DFT results

At the RPBE//rev-vdW-DF2 level, 1,3-cyclohexadiene on C6H6-precovered Mo(110), 1.7 C6H6 per nm² (1.75 nm² cell, chd: 1,3-cyclohexadiene) (remark: the same calculation in rev-vdW-DF2 missed its lab check on clean surfaces; the clean surface's cell may differ in width) shows an E_ads − E_ads(clean surface), positive if weaker of 0.42 eV.